First-principles data

fluorinated monoclinic HfO2(-111), with 18.3 F per nm², reaction Hf* + F* + HI(g) → HfI* + HF(g) at a top Hf atom (originally bonded to already come out onto the surface, 6.3 Å from its site, and has 6 F), in a rebuilt form of the surface, 1.31 nm² cell by r2SCAN+rVV10 (remark: not checked against measurements; the surface has many rebuilt forms, and lower ones may exist; the surface is metastable, as it has a lower form) => energy change on ligand uptake 0.36 eV
fluorinated m-ZrO₂(1̄11), F areal density 18.0 × 10¹⁴ cm⁻², reaction Zr(hfac)2* + F* + Hhfac(g) → Zr(hfac)3* + HF(g) at a top Zr atom (originally bonded to already come out onto the surface, 6.4 Å from its site, and has 6 F), rebuilt surface structure, A_cell = 1.33 nm² by rev-vdW-DF2//r2SCAN+rVV10 (remark: not checked against measurements; crowded by its periodic images; the surface has many rebuilt forms, and lower ones may exist; the surface is metastable, as it has a lower form) => energy change on ligand uptake 0.10 eV
bare wurtzite ZnO(10-10), reaction ZnCl2* + PEt3(g) → ZnCl2(PEt3)* at a top Zn atom (originally bonded to 3 O), 1.34 nm² cell by HSE06-D3(BJ)//r2SCAN+rVV10 (remark: not checked against measurements; a state may be metastable) => energy change on ligand uptake -1.79 eV
fluorinated α-Al₂O₃(0001) with 10.2×10¹⁴ F/cm², reaction Al* + F* + HCOOH(g) → Al(HCOO)* + HF(g) at a top Al atom (originally bonded to 3 F and 3 O), rebuilt surface structure, A_cell = 1.37 nm² by rev-vdW-DF2//r2SCAN+rVV10 (remark: not checked against measurements; the starting site has a lower form; the surface has many rebuilt forms, and lower ones may exist) => energy change on ligand uptake -0.75 eV